Calculated properties

At the r²SCAN+rVV10 and r²SCAN level, monoclinic KLaSiSe4 (P2_1, no. 4) shows a ν of the strongest IR band of 454 cm-1, an integrated intensity of the strongest infrared absorption band of 341 km/mol, a total IR intensity of 1451 km/mol and a largest ω_LO among the polar modes of 473 cm-1.
According to r²SCAN and HSE06, triclinic Y2CuGe4O12 (P-1, no. 2) has a ν of the strongest IR band of 757 cm-1, an integrated intensity of the strongest infrared absorption band of 1993 km/mol, a total IR intensity of 12464 km/mol and a largest ω_LO among the polar modes of 908 cm-1.
According to r²SCAN and HSE06, monoclinic CaCuF5 (C2/c, no. 15) has a ν of the strongest IR band of 561 cm-1, an integrated intensity of the strongest infrared absorption band of 550 km/mol, a total IR intensity of 2195 km/mol and a largest ω_LO among the polar modes of 663 cm-1.
According to r²SCAN, monoclinic BaMg2Al2N4 (Cm, no. 8) has a ν of the strongest IR band of 593 cm-1, an integrated intensity of the strongest infrared absorption band of 1254 km/mol, a total IR intensity of 9256 km/mol and a largest ω_LO among the polar modes of 775 cm-1.
According to r²SCAN, triclinic bismuth tantalate has a ν of the strongest IR band of 257 cm-1, an integrated intensity of the strongest infrared absorption band of 860 km/mol, a total IR intensity of 9886 km/mol and a largest ω_LO among the polar modes of 896 cm-1.
According to r²SCAN+rVV10 and r²SCAN, monoclinic HfTiS4 (C2/m, no. 12) has a ν of the strongest IR band of 129 cm-1, an integrated intensity of the strongest infrared absorption band of 1884 km/mol, a total IR intensity of 6361 km/mol and a largest ω_LO among the polar modes of 363 cm-1.
According to r²SCAN, trigonal Pb3Zn3WO6(PO4)2 (P321, no. 150) has a ν of the strongest IR band of 498 cm-1, an integrated intensity of the strongest infrared absorption band of 2774 km/mol, a total IR intensity of 18851 km/mol and a largest ω_LO among the polar modes of 1105 cm-1.
According to r²SCAN, monoclinic SrV2O6 (strontium metavanadate) (C2/c, no. 15) has a ν of the strongest IR band of 657 cm-1, an integrated intensity of the strongest infrared absorption band of 4439 km/mol, a total IR intensity of 8704 km/mol and a largest ω_LO among the polar modes of 1034 cm-1.
According to r²SCAN, magnesite (MgCO3) (R-3c) has a ν of the strongest IR band of 1439 cm-1, an integrated intensity of the strongest infrared absorption band of 2510 km/mol, a total IR intensity of 3600 km/mol and a largest ω_LO among the polar modes of 1606 cm-1.
According to PBEsol+U, hexagonal EuAu3(CN)6·3H2O (P6_3/mcm, no. 193) has a ν of the strongest IR band of 3507 cm-1, an integrated intensity of the strongest infrared absorption band of 6197 km/mol, a total IR intensity of 13403 km/mol and a largest ω_LO among the polar modes of 3541 cm-1.
According to r²SCAN+rVV10 and r²SCAN, orthorhombic In4AsP3 (Amm2, no. 38) has a ν of the strongest IR band of 297 cm-1, an integrated intensity of the strongest infrared absorption band of 703 km/mol, a total IR intensity of 2865 km/mol and a largest ω_LO among the polar modes of 335 cm-1.
According to r²SCAN+rVV10 and r²SCAN, ilmenite-type TiSnO3 has a ν of the strongest IR band of 261 cm-1, an integrated intensity of the strongest infrared absorption band of 2615 km/mol, a total IR intensity of 7701 km/mol and a largest ω_LO among the polar modes of 741 cm-1.